Computed values

Formula	Case	Functional	Remark	La segregation energy with respect to the middle of the slab (negative values favour segregation) [eV per La]
freestanding (001)-oriented monoclinic Hf0.5Zr0.5O2 (P21/c) thin film with a thickness of 6 cation layers	Hf and Zr in alternate planes, 2×1 cell, bare, doped with 1 La for Hf and 1 F for O per 53 Å² cell, dopants in the second cation layer at the face with the lower vacuum level before doping	r2SCAN+rVV10	this method missed its lab check	-0.277